Calculated properties

- aqueous species Ni(C3H4N2)2(H2O)4²⁺, octahedral, triplet, ligand bound by 2 ring N, protonated at ring N ×2; ligand, in any protonation state: pyrazole: B3LYP-D4/C-PCM with no outer waters Ni–N(ring) bond length 2.055 Å, minimum Ni–O(H2O) bond distance 2.109 Å, length of the longest nickel–water bond 2.123 Å
- aqueous species Ni(C3H3NS)(H2O)5²⁺, octahedral, triplet, ligand bound by 1 ring N; ligand, in any protonation state: thiazole: B3LYP-D4/C-PCM with no outer waters Ni–N(ring) bond length 2.059 Å, minimum Ni–O(H2O) bond distance 2.098 Å, length of the longest nickel–water bond 2.106 Å
- aqueous [Ni(CH2N5)(H2O)5]⁺ ion, octahedral, triplet, ligand bound by 1 ring N; ligand, in any protonation state: 5-aminotetrazolate: B3LYP-D4/C-PCM with no outer waters Ni–N(ring) bond length 2.037 Å, minimum Ni–O(H2O) bond distance 2.097 Å, length of the longest nickel–water bond 2.114 Å
- aqueous [Ni(C6H4N3)(H2O)5]⁺ ion, octahedral, triplet, ligand bound by 1 ring N; ligand, in any protonation state: benzotriazole: B3LYP-D4/C-PCM with no outer waters Ni–N(ring) bond length 2.040 Å, minimum Ni–O(H2O) bond distance 2.099 Å, length of the longest nickel–water bond 2.115 Å